First-principles data

r2SCAN+rVV10 gives AlAs(110) [F-43m] grown on Ga2AsP(100) [P-4m2] [zincblende (110)] a work of separation per unit interface area of 2.04 J/m², a shortest interatomic distance across the interface of 2.37 angstrom and an interfacial dipole shift of -0.11 eV.
r2SCAN+rVV10 predicts that LaRh2(100) [Fd-3m] grown on ZnO(11-20) [P6_3mc] (remark: this method failed a lab check: work of separation) has a work of separation per unit area of 2.08 J/m².
r2SCAN+rVV10 gives BaMg2Sb2(0001) [P-3m1] grown on Y2S3(10-1) [P2_1/m] a work of separation per unit area of 0.71 J/m², a shortest interatomic distance across the interface of 2.36 angstrom and an interface dipole potential step ΔV of -0.03 eV.
r2SCAN+rVV10 predicts that Ti2AlN(0001) [P6_3/mmc] grown on YbIn(111) [Pm-3m] has a work of separation per unit area of 3.02 J/m², a shortest interatomic distance across the interface of 2.91 angstrom and a contact potential Vc of 0.63 eV.
r2SCAN+rVV10 predicts that Sm(0001) [P6_3/mmc] grown on TiN(100) [Fm-3m] has a work of separation per unit area of 2.28 J/m², a shortest interatomic distance across the interface of 2.47 angstrom and a contact potential Vc of 0.60 eV.
r2SCAN+rVV10 predicts that HfTe2(0001) [P-3m1] grown on Zr2Ni(110) [I4/mcm] has a work of separation per unit area of 1.78 J/m², a shortest interatomic distance across the interface of 2.81 angstrom and a contact potential Vc of 1.37 eV.
r2SCAN+rVV10 predicts that SrPd2(110) [Fd-3m] grown on ZnSe(110) [F-43m] (remark: this method failed a lab check: work of separation) has a work of separation per unit area of 1.45 J/m².
r2SCAN+rVV10 gives Al5C3N(0001) [P6_3/mmc] grown on ZrSiO4(100) [I4_1/amd] a work of separation per unit area of 1.02 J/m², a shortest interatomic distance across the interface of 1.88 angstrom and an interface dipole potential step ΔV of 0.28 eV.
r2SCAN+rVV10 gives Sn(100) bonded to SrO(110) (rock salt structure) (remark: this method failed a lab check: a work of adhesion's change between two substrates) an interface separation energy of 1.19 J/m², a W_adh (upper limit 2 × metal surface energy) of 1.19 J/m² and an equilibrium wetting angle θeq of 0 deg.
r2SCAN+rVV10 predicts that Rb2PbCl6(111) [Fm-3m] grown on CaSO4(100) [Cmcm] has a work of separation per unit area of 0.42 J/m², a shortest interatomic distance across the interface of 2.82 angstrom and an interface dipole potential step ΔV of -0.87 eV.
r2SCAN+rVV10 predicts that ZrO2(210) [Pca2_1] grown on ScAl3N4(010) [Cm] [wurtzite (11-20)] has a work of separation per unit area of 2.00 J/m², a shortest interatomic distance across the interface of 1.81 angstrom and an interface dipole potential step ΔV of 0.09 eV.
r2SCAN+rVV10 predicts that LiPb(10-11) [R-3m] grown on Nb4N5(001) [I4/m] has a work of separation per unit area of 1.52 J/m², a shortest interatomic distance across the interface of 2.00 angstrom and a contact potential Vc of -0.37 eV.